CsKOsO4 [I-4]
functional: HSE06
calculated band gap: 2.7 eV

Ga2S2Te [I41md], +0.75% isotropic strain within the (110) plane
functional: HSE06
calculated band gap: 3.0 eV

SrPt2ZnAl [I-4m2]
functional: PBEsol
remark: without LO-TO splitting
highest zone-center phonon frequency: 280 cm-1

ZnAl2B6 [P6/mmm]
functional: r²SCAN
phonon-limited resistivity at 300 K: 4 μΩ cm

HfNb3 [Fm-3m]
functional: PBEsol
calculated band gap: 0.0 eV

ScAgHfS4 [Imma]
functional: r2SCAN+rVV10
formation energy: -1.7 eV/atom

Sn3PbSi2 [Imm2]
functional: PBEsol
remark: without LO-TO splitting
highest zone-center phonon frequency: 317 cm-1

TiRh2Sn [I4/mmm]
functional: MS1
formation energy: -0.9 eV/atom

CaIn2PbBr6 [R3]
functional: HSE06
volume: 38 Å³/atom

Cu2InBS4 [I-4]
functional: HSE06
calculated band gap: 2.5 eV

NbWRu6Si4 [I4/mmm], ε_[001] = +0.5%, uniaxial
functional: WC
density of states within about 0.4 eV of the Fermi level: 0.519 states/eV per atom

Ti3Te5Se [R3]
functional: r2SCAN+SOC
calculated band gap: 0.0 eV

Ti3Cr2 [R-3m]
functional: BEEF-vdW
bulk modulus: 150 GPa

Ti2W3 [R-3m], +2% isotropic strain within the (0001) plane
functional: PBEsol
volume: 16 Å³/atom

Nb2V2Au3 [P3m1]
functional: PBEsol
remark: not the ground state
net magnetic moment: 0.1 μB/atom

Hf3ZrSn2C2 [P3m1]
functional: r²SCAN
volume: 18 Å³/atom